{"compound": "Ag3MgLi", "space_group": "P2_1/m, #11", "method": "r2SCAN, from the Fermi surface", "average plasma frequency [eV]": 6.99}
{"compound": "Rh5VMg2B2", "space_group": "P4/mbm, #127", "method": "r2SCAN", "formation energy per atom [eV per atom]": -0.59}
{"compound": "BiAg3Se4", "space_group": "C2/m, #12", "method": "r2SCAN+rVV10, from the optical spectrum", "free-carrier plasma energy [eV]": 3.61}
{"compound": "Ga3Tb", "space_group": "P6_3/mmc, #194", "method": "r2SCAN", "formation energy per atom [eV per atom]": -0.60}